Calculated properties

When P on Si's site next to Sn on Si's site in alpha-quartz SiO2 (P3221) (charge 0, spin 1/2, about C1 symmetry, nucleus: O with 1 P at 1.49 Å and 1 Sn at 2.17 Å, 2.17 Å from the atom with the most spin) is calculated with PBEsol on HSE06 geometries, the a_iso(¹⁷O) is -140 MHz, the ¹⁷O anisotropic HFCC A_aniso (A∥ = A_iso + 2A_aniso) is -19.0 MHz, the nuclear quadrupole coupling constant of ¹⁷O is -4.60 MHz and the Voronoi spin population of the atom is 0.140 electrons.
We ran DD-PBE0 on HSE06 geometries on F incorporated on the O sublattice paired with Si incorporated on the Hf sublattice in monoclinic hafnia (P21/c) (charge 0, spin 1/2, on the O site with 3 Hf at a mean 2.08 Å, about C1 symmetry, nucleus: O with 3 Hf at 2.09 to 2.16 Å, 2.49 Å from the atom with the most spin) and found that its a_iso(¹⁷O) is -32.3 MHz, its ¹⁷O anisotropic HFCC A_aniso (A∥ = A_iso + 2A_aniso) is -4.73 MHz and its Voronoi spin population of the atom is 0.044 electrons.
When Ir incorporated on the Ga sublattice in InGaZnO4 (IGZO) (P2/m) (Ga and Zn ordered in rows, charge 0, spin 1, about Cs symmetry, nucleus: O with 1 Ga at 1.86 Å, 1 Zn at 1.99 Å and 1 Ir at 2.02 Å, 2.02 Å from the atom with the most spin, mean of 2 alike) is calculated with PBEsol on HSE06 geometries, the a_iso(¹⁷O) is -20.5 MHz, the ¹⁷O anisotropic HFCC A_aniso (A∥ = A_iso + 2A_aniso) is 4.88 MHz, the nuclear quadrupole coupling constant of ¹⁷O is 5.92 MHz and the Voronoi spin population of the atom is 0.138 electrons.
We ran HSE06 on Ge incorporated on the La sublattice paired with Ge incorporated on the La sublattice in hexagonal lanthana (charge -1, spin 1/2, about C1 symmetry, nucleus: O with 1 Ge at 1.78 Å and 2 La at 2.42 to 2.59 Å, 1.78 Å from the atom with the most spin) (remark: this charge is never the stable one) and found that its a_iso(¹⁷O) is -43.3 MHz, its ¹⁷O anisotropic HFCC A_aniso (A∥ = A_iso + 2A_aniso) is -18.3 MHz, its nuclear quadrupole coupling constant of ¹⁷O is -5.38 MHz, its EFG asymmetry parameter η is 0.20, its Voronoi spin population of the atom is 0.106 electrons and its net s-electron spin within the atom's projector augmented-wave sphere is 0.006 electrons.
We ran r2SCAN on HSE06 geometries on Al on Ge's site in α-quartz GeO2 (P3121) (charge +1, spin 1, about C2 symmetry, nucleus: O with 1 Al at 1.84 Å and 1 Ge at 1.86 Å, with the most spin, mean of 2 alike) (remark: in a test radical the isotropic part was over 25% off the all-electron value) and found that its a_iso(¹⁷O) is -43.6 MHz and its ¹⁷O anisotropic HFCC A_aniso (A∥ = A_iso + 2A_aniso) is -55.7 MHz.
When Nb incorporated on the Zr sublattice paired with Y incorporated on the Zr sublattice in m-zirconium dioxide (charge +1, spin 1/2, about C1 symmetry, nucleus: O with 2 Zr at 2.17 to 2.19 Å and 1 Y at 2.36 Å, with the most spin) is calculated with PBEsol on HSE06 geometries, the a_iso(¹⁷O) is -17.6 MHz, the ¹⁷O anisotropic HFCC A_aniso (A∥ = A_iso + 2A_aniso) is -71.9 MHz, the nuclear quadrupole coupling constant of ¹⁷O is -8.23 MHz and the Voronoi spin population of the atom is 0.498 electrons.
When C on O's site next to Ge on Ga's site in beta-Ga2O3 (C2/m) (charge 0, spin 1/2, on the Ga site with 4 O at a mean 1.84 Å and the O site with 3 Ga at a mean 1.87 Å, about C1 symmetry, nucleus: O with 3 Ga at 1.85 to 1.94 Å, 2.75 Å from the atom with the most spin) is calculated with DD-PBE0 on HSE06 geometries, the a_iso(¹⁷O) is -28.8 MHz, the ¹⁷O anisotropic HFCC A_aniso (A∥ = A_iso + 2A_aniso) is -7.49 MHz, the nuclear quadrupole coupling constant of ¹⁷O is 6.41 MHz and the Voronoi spin population of the atom is 0.050 electrons.
We ran r2SCAN on HSE06 geometries on Al incorporated on the Si sublattice paired with a H interstitial in hafnon (hafnium silicate) (charge +1, spin 1/2, about C1 symmetry, nucleus: O with 1 Si at 1.63 Å and 2 Hf at 2.12 to 2.33 Å, 2.67 Å from the atom with the most spin) (remark: in a test radical the isotropic part was over 25% off the all-electron value) and found that its a_iso(¹⁷O) is -11.8 MHz and its ¹⁷O anisotropic HFCC A_aniso (A∥ = A_iso + 2A_aniso) is -12.9 MHz.
When C incorporated on the O sublattice paired with Ga incorporated on the Hf sublattice in ordered Hf0.5Zr0.5O2 (Pc) (polar orthorhombic phase, Hf and Zr in alternate (001) planes, charge 0, spin 1/2, on the O site with 2 Hf and 1 Zr at a mean 2.11 Å, about C1 symmetry, nucleus: O with 1 Ga at 1.95 Å and 2 Zr at 2.02 to 2.10 Å, 2.96 Å from the atom with the most spin) is calculated with r2SCAN on HSE06 geometries (remark: this charge is never the stable one; in a test radical the isotropic part was over 25% off the all-electron value), the a_iso(¹⁷O) is -8.62 MHz and the ¹⁷O anisotropic HFCC A_aniso (A∥ = A_iso + 2A_aniso) is -2.90 MHz.
When Ga on Al's site next to Mg on Al's site in θ-Al2O3 (C2/m) (charge +1, spin 1, on the Al site with 4 O at a mean 1.77 Å and the Al site with 6 O at a mean 1.93 Å, about C1 symmetry, nucleus: O with 2 Al at 1.83 to 1.97 Å and 1 Mg at 2.12 Å, with the most spin) is calculated with r2SCAN on HSE06 geometries (remark: in a test radical the isotropic part was over 25% off the all-electron value), the a_iso(¹⁷O) is -37.9 MHz and the ¹⁷O anisotropic HFCC A_aniso (A∥ = A_iso + 2A_aniso) is -47.4 MHz.
When Ag incorporated on the Ti sublattice in antiferrodistortive STO (charge -2, spin 1/2, about Ci symmetry, nucleus: O with 1 Ti at 1.80 Å, 1 Ag at 2.15 Å and 3 Sr at 2.53 to 2.98 Å, 2.15 Å from the atom with the most spin, mean of 2 alike) is calculated with r2SCAN on HSE06 geometries (remark: some of the distortion may be the host's own; in a test radical the isotropic part was over 25% off the all-electron value), the a_iso(¹⁷O) is -43.0 MHz and the ¹⁷O anisotropic HFCC A_aniso (A∥ = A_iso + 2A_aniso) is -11.6 MHz.
When C on O's site in rutile SnO2 (P42/mnm) (charge +3, spin 1/2, about C1 symmetry, nucleus: O with 1 C at 1.37 Å and 2 Sn at 2.12 to 2.17 Å, 1.37 Å from the atom with the most spin) is calculated with r2SCAN on HSE06 geometries (remark: this charge is never the stable one; a lower, rearranged state exists; in a test radical the isotropic part was over 25% off the all-electron value), the a_iso(¹⁷O) is -29.2 MHz and the ¹⁷O anisotropic HFCC A_aniso (A∥ = A_iso + 2A_aniso) is -26.9 MHz.
We ran HSE06 on Re incorporated on the Ti sublattice in rutile (titanium dioxide) (charge 0, spin 3/2, about D2h symmetry, nucleus: O with 3 Ti at 1.94 to 1.99 Å, 5.45 Å from the atom with the most spin, mean of 4 alike) and found that its a_iso(¹⁷O) is -0.49 MHz, its ¹⁷O anisotropic HFCC A_aniso (A∥ = A_iso + 2A_aniso) is -0.05 MHz, its nuclear quadrupole coupling constant of ¹⁷O is 1.64 MHz, its EFG asymmetry parameter η is 0.85, its Voronoi spin population of the atom is 0.000 electrons and its p contribution to the site's PAW-sphere spin magnetisation is -0.001 electrons.
When Li incorporated on the Mg sublattice paired with a vacancy on the O sublattice in periclase (magnesium oxide) (charge 0, spin 1/2, about C4v symmetry, nucleus: O with 6 Mg at 2.09 to 2.13 Å, 2.09 Å from the atom with the most spin, mean of 4 alike) is calculated with r2SCAN on HSE06 geometries (remark: in a test radical the isotropic part was over 25% off the all-electron value), the a_iso(¹⁷O) is -19.2 MHz and the ¹⁷O anisotropic HFCC A_aniso (A∥ = A_iso + 2A_aniso) is -3.69 MHz.
When Hf incorporated on the Y sublattice paired with a H interstitial in cubic yttria (charge -1, spin 1/2, on the Y site with 6 O at a mean 2.28 Å, about C1 symmetry, nucleus: O with 4 Y at 2.21 to 2.30 Å, 2.25 Å from the atom with the most spin) is calculated with HSE06, the a_iso(¹⁷O) is -14.6 MHz, the ¹⁷O anisotropic HFCC A_aniso (A∥ = A_iso + 2A_aniso) is -3.39 MHz, the Voronoi spin population of the atom is 0.064 electrons, the net s-electron spin within the atom's projector augmented-wave sphere is 0.002 electrons and the p contribution to the site's PAW-sphere spin magnetisation is 0.013 electrons.